Computed values

Calculations on the aqueous half-reaction [MoF3(OH)2(H2O)]⁻ + H⁺ + e⁻ ⇌ [MoF3(OH)(H2O)2]⁻ with PBE0-D3(BJ)/SMD//B3LYP-D4 with 12 explicit outer waters (remark: the method's mean absolute error on like measurements is 0.19 V) yield a standard reduction potential vs SHE of 0.20 V.

Calculations on a Ga atom (neighbours O at 1.88, 1.93, 1.93 and 2.14 Å; H at 1.55 Å; nearest metal Ga at 2.88 Å; 1.55 Å from the defect) at an O vacancy holding one H (charge -1; as H on metal; the missing O was bonded to 3 Ga; nearest metals Ga at 1.6 Å, Ga at 1.8 Å, Ga at 2.1 Å, Ga at 3.4 Å and Ga at 3.4 Å) in a-Ga-Zn-O (cation ratio Ga:Zn = 5:1) with DFT-r2SCAN (remark: such values missed their lab check; a learned potential made the glass; metals trap two of the electrons, and in HSE06 such forms are almost never as stable as charge +1) yield a quadrupole coupling C_Q of ⁷¹Ga of -13.6 MHz and a field-gradient asymmetry η of 0.70.